formula  symmetry  functional  average volume per atom [Å^3/atom]
orthorhombic NaGe$_2$N$_3$  Cmc2$_1$  r2SCAN meta-GGA  12.2
monoclinic YSb$_3$F$_{12}$  Cm  r2SCAN+D3  15.2
tetragonal CdBiO$_2$I  P4/mmm  r2SCAN+rVV10  20.4
WB3P5  P63mc  r2SCAN meta-GGA  13.2